Computed values

compound, space group, case, theory, remark, result
NbAl3, I4/mmm, "Au migration by the vacancy mechanism, on Al's site, paired with a vacancy of Al", r2SCAN, not checked against measurements; activation energies built on it missed their lab check, migration barrier (within the (001) plane) 1.65 eV; upper bound on the migration barrier (in all three dimensions) 1.89 eV; top of the highest hop in which the guest moves (above the lowest guest-vacancy pair) 1.65 eV
MgO, Fm-3m, "Sn migration by the interstitial mechanism, path: the lowest for long-range travel, charge +4", PBEsol, not checked against measurements, migration barrier 3.02 eV; migration volume (positive if pressure raises the barrier) 9.0 Å³; slope of the migration barrier with tensile biaxial strain in the (001) plane (minimum over orientations) -480 meV/%; slope of the migration barrier with tensile biaxial strain in the (001) plane (maximum over orientations) 57 meV/%; slope of the migration barrier with tensile strain under uniaxial stress along [110] (minimum over orientations) -266 meV/%; slope of the migration barrier with tensile strain under uniaxial stress along [110] (maximum over orientations) 35 meV/%